DFT results

Crystal & Symmetry & Functional & Remark & ΔHf [eV per atom] \\
\hline
InAlAsBi & Pmmn & PET-OMAD-S (machine-learned potential) & doubtful: the cells may differ in a second way, such as a distortion that only some of them made, so their differences needn't come from the stated change & 0.0 \\
CsRb2KH4 & Cmmm & PET-OMAD-S (machine-learned potential) & - & -0.2 \\
Bi2OSe2 & C2/m & LDA & doubtful: it includes the strain energy of another functional's geometry & -0.7 \\
ZnIn2SiO6 & R3 & LDA & doubtful: it includes the strain energy of another functional's geometry & -2.1 \\
TaNb2VN4 & Pmm2 & HSE06 & - & -1.3 \\
SrLi2SiSSe3 & Cm & MACE-MPA-0 (machine-learned potential) & - & -1.3 \\
PtNiAl2 & Fm-3m & GAM & - & -0.7 \\
Al4NP3 & P3m1 & vdW-DF3-opt2 & - & -0.7 \\
Ti2TaMo3 & P3m1 & optB88-vdW & doubtful: it includes the strain energy of another functional's geometry & -0.1 \\
Ba2SrY & Cmmm & GGA-PBEsol & - & 0.2 \\
RbRhS2 & P-3m1 & r²SCAN & - & -0.9 \\
Cu5In & P-62m & vdW-DF3-opt1 & - & 0.0 \\
LiSe8 & P-1 & GGA-PBEsol & doubtful: it includes the strain energy of another functional's geometry & 0.0 \\
Y2Mn2CoCuGe4 & C222 & MACE-MPA-0 (machine-learned potential) & - & -0.5 \\
Li4CaSb2 & R-3m & optB88-vdW & - & -0.8 \\
Y6MoO12 & R-3 & GGA-PBEsol & - & -3.4 \\
Cs2Zn2AsSb & P-6m2 & PET-OMat-S (machine-learned potential) & - & -0.4 \\
AgCuAu2 & Pmm2 & r2SCAN+rVV10 & - & 0.0 \\
Ti3WAu2 & P4/mmm & GGA-PBEsol & - & -0.3 \\
SrAlPt2Ga4 & Amm2 & OFR2 & doubtful: it includes the strain energy of another functional's geometry & -0.5 \\
V4WC4 & I4/m & revTPSS & doubtful: it includes the strain energy of another functional's geometry & -0.5 \\
In2PBi & P3m1 & LDA & doubtful: it includes the strain energy of another functional's geometry & 0.0 \\
Zr3NbO8 & P-43m & GGA-PBEsol & - & -3.2 \\
Sr2Mg3O5 & Immm & mBEEF & doubtful: it includes the strain energy of another functional's geometry & -2.8 \\
LuHgOS & Cmme & GGA-PBEsol & - & -1.7 \\
Ga4Al3N5AsP & Cm & LDA & doubtful: it includes the strain energy of another functional's geometry & -0.7 \\
CsAuHgTe2 & Cmme & PET-OMAD-S (machine-learned potential) & - & -0.4 \\
Sr3GeO5 & P-43m & r2SCAN+D3(BJ)-ATM & - & -2.8 \\
CuNiIn3 & P3m1 & LDA & - & -0.1 \\
SrAu2Al3 & P6/mmm & r²SCAN & - & -0.6 \\
Mo2PtRh & I4/mmm & MACE-MPA-0 (machine-learned potential) & - & -0.2 \\
TiIrCo2 & P4/mmm & PET-OMat-S (machine-learned potential) & - & -0.4 \\